When triclinic Ca8P2SbAsI4 [P-1] is calculated with PBE+D3(BJ), the cell volume per atom is 30.2 Å3/atom.
When the (110) surface of YAuPb [F-43m] (11.9 Å film) is calculated with PBE, the surface energy γ is 1.04 J/m2.
When the tetragonal CoIrSi4(1 0 1) surface [P4/mmm] (film thickness 12.8 Å) is calculated with PBE, the computed band gap Eg is 0.00 eV.
We ran PBE+D3(BJ) on monoclinic ordered Ta0.5Nb0.5S2 [P2/m] and found that its average DOS within approximately ±0.2 eV of the Fermi level is 0.511 states/eV per atom.